1. gas-phase dissociative electron attachment e⁻ + AsHEt → AsH + C2H5⁻: ωB97M-V//ωB97X-D3(BJ) (remark: not checked against measurements) 0 K thermochemical threshold energy 2.64 eV
2. electron-induced ion-pair dissociation of gaseous Zn(SiCl₃)Cl into SiCl₃⁺ and ZnCl⁻: B2GP-PLYP-D3(BJ)//ωB97X-D3(BJ) (remark: not checked against measurements) 0 K thermochemical threshold energy 8.76 eV